Formula & Space group & Functional & Result \\
\hline
triclinic C$_{24}$H$_{20}$Cd$_2$Cl$_2$N$_{12}$O$_2$ & P$\bar{1}$ & r2SCAN+rVV10 & m$_h$* (∥ b) 2.3 m_e \\
monoclinic Mg$_2$Al$_5$ & C2/c & DFT-r2SCAN & partial DOS of Al 3p states at E$_F$ per eV and Al atom 0.30 \\
Nb6CoGa2 & P-62m & DFT-r2SCAN & average atomic basin volume of niobium from Bader analysis 16.4 Å³; average atomic basin volume of cobalt from Bader analysis 15.8 Å³; average atomic basin volume of gallium from Bader analysis 17.9 Å³ \\
MgZn2O3 & Imm2 & r2SCAN shifted to the HSE06 gap & RI at 589 nm (along a) 1.89; refractive index for 589 nm light polarised parallel to the b-axis 1.88; index of refraction along c at a wavelength of 589 nm 1.87 \\